DFT results

Crystal, Case, Method, Remark, Result
"Si(111), with one F on each top Si atom", "etch step (*Si)2SiF2 + HF(g) → (*Si)SiF3 + *SiH (HF breaking the Si-Si back bond; once the site has reacted with 1 F2), 1.15 nm² cell", HSE06-D3(BJ)//r²SCAN+rVV10, r2SCAN+rVV10 missed its lab check on barriers; an adsorbed atom starts beneath the surface, "activation energy from the adsorbed state 1.38 eV; ETS − E_separated reactants 1.25 eV; maximum energy climb along the reaction path, from any state to a later one 1.38 eV"
low quartz (silica), "Ge_Si–C_O center, charge 0, spin 1, about C1 symmetry, nucleus: Si with 3 O at 1.60 to 1.62 Å and 1 C at 1.79 Å, 1.79 Å from the atom with the most spin", HSE, -, spin density integrated over the atom's Voronoi cell 0.043 electrons; spin-up minus spin-down s occupation in the atom's PAW sphere -0.005 electrons; l = 1 component of the spin population in the atom's PAW sphere -0.002 electrons; integrated d spin density inside the atomic PAW sphere 0.017 electrons
amorphous InGaZnO4 (cooled at 270 K/ps), "O atom (bonded to 2 In, 1 Ga and 1 Zn; 3.88 Å from the defect) at an O vacancy (charge 0; the missing O was bonded to 1 In, 1 Ga and 2 Zn; nearest metals Zn at 1.8 Å, Ga at 1.9 Å, In at 2.0 Å, Zn at 2.5 Å and Zn at 3.7 Å)", LAK on r²SCAN geometries, such values missed their lab check; a learned potential made the glass, ¹⁷O C_Q 2.33 MHz
(-111) face of bare monoclinic HfO2, "ordered monolayer of the amine C8H19N (R-NH2 → RNH2*, R = octyl)", rev-vdW-DF2, "not checked against measurements; a small difference, which magnifies errors", reaction energy per additional molecule as coverage goes from 2.29 to 4.58 nm⁻² (negative if favourable) -1.3 eV
gas-phase dissociative electron attachment e⁻ + SiF(OEt) → SiF⁻ + OEt, -, CCSD(T)//ωB97X-D3(BJ), not checked against measurements; a structure keeps a stray imaginary mode, thermodynamic energy threshold E_thr at 0 K 4.19 eV
the gas-phase dissociative ionization e⁻ + Si(allyl)H3 → Si(allyl)H2⁺ + H + 2 e⁻, -, PBE0-D3(BJ)//ωB97X-D3(BJ), not checked against measurements, thermodynamic energy threshold E_thr at 0 K 10.18 eV
"trisilylamine adsorbed on Ru(0001), with a quarter layer of O in hcp hollows (2×2)", "coverage 0.99 per nm², reacted: split into Si3NH4 (on O and Ru) and 5 × H (on Ru), 5 Si-H bonds opened", r²SCAN+rVV10, not checked against measurements; other products may be lower, reactive adsorption energy relative to the gas-phase molecule (negative = exothermic) -5.55 eV
a-Si3N4 with 4.3 NH2/nm² and 4.3 NH/nm², "reaction Hf(NMe2)4 → HfC8H24N4* (in which the surface's N-Si bond parts; Hf(NMe2)4 = tetrakis(dimethylamido)hafnium), supercell area 1.16 nm², p_gas = 10 Pa", transition-state theory on HSE06-D3(BJ)//r²SCAN+rVV10, r2SCAN+rVV10 missed its lab check on sticking probabilities; its edge-sharing tetrahedra may be unusually reactive; one patch of a glass that a learned potential made; other bonds change too; the adsorbed molecule has a nearly broken bond; the slab has a lower form; with estimated vibrations, "log10(r_net / s⁻¹) per site at 150 °C, competing reactions neglected -7.3; log10(r_net / s⁻¹) per site at 250 °C, competing reactions neglected -7.2; log10(r_net / s⁻¹) per site at 350 °C, competing reactions neglected -7.1; log10(r_net / s⁻¹) per site at 450 °C, competing reactions neglected -7.0"